DFT results

GaN (wurtzite), Sc content 16.7% of cation sites, (0001) film at +3% biaxial strain, one quasi-random Ga40Sc8N48 cell; r2SCAN (remark: not checked against measurements); unit-cell parameter a 3.339 angstrom; c lattice parameter 5.092 angstrom
SnMo6Se8 (R-3), r2SCAN structure; HSE06; ρ₀λ product along a (constant mean free path approximation) 77.9 ×10⁻¹⁶ Ω m²; ρλ along the c axis at constant λ 55.3 ×10⁻¹⁶ Ω m²; resistivity times electron mean free path (same λ for all states, from the directional mean of the conductivity) 68.5 ×10⁻¹⁶ Ω m²
gas-phase dissociative electron attachment e⁻ + InH(OMe)2 → InH(OMe) + OCH3⁻; PBE0-D3(BJ)//ωB97X-D3(BJ) (remark: not checked against measurements); thermochemical threshold at 0 K 1.51 eV
(2×1) Si(100) with H on every dimer atom, one each, etch step (*Si)2(*SiH)SiH + H2O(g) + H2O(g) → (*Si)2SiH(OH) + *SiH2 + H2O(g) (H2O breaking the Si-Si dimer bond, with a second H2O as the proton's relay), 1.18 nm² cell; ωB97M-V//r2SCAN+rVV10 with a CCSD(T) cluster correction (remark: not checked against measurements); total binding energy of the two co-adsorbed molecules before reaction (negative if bound) -0.53 eV; reaction energy from the separated reactants to the separated products -0.79 eV; reaction energy from the separated reactants to the adsorbed products, before desorption -1.09 eV; desorption energy of the product molecule 0.31 eV